wurtzite Al₀.₆₇Sc₀.₃₃N(0001) film sandwiched between two Pt(111) electrodes under short-circuit boundary conditions, 8 cation planes thick, ordered alloy with zigzag chains of the rarer cation, fcc Pt strained to fit the film, abrupt single-domain model, with Nb in place of the metal of the electrode's first plane at its top interface, polarized away from the top interface, at the interface that the polarization points away from; r2SCAN+rVV10 (remark: not checked against measurements; an electrode reconstructed); interfacial Sc–Nb contact density (Sc in the film, Nb in the electrode) 14.5 per nm²; d_min(Sc_film–Nb_electrode) 2.78 angstrom; mean contact distance between the film's scandium and the electrode's niobium atoms 3.26 angstrom